PBEsol on HSE06 geometries predicts that the complex formed by an interstitial F atom and Be incorporated on the Si sublattice in 4H-SiC (4H polytype, charge 0, spin 1/2, on the hexagonal site of Si, about Cs symmetry, nucleus: C with 4 Si at 1.88 to 1.89 Å, 2.84 Å from the atom with the most spin) has a ¹³C isotropic hyperfine parameter a_iso of 18.0 MHz, an anisotropic ¹³C HFC A_aniso (A∥ = A_iso + 2A_aniso) of 6.39 MHz and a net spin within the atom's Voronoi cell of 0.061 electrons.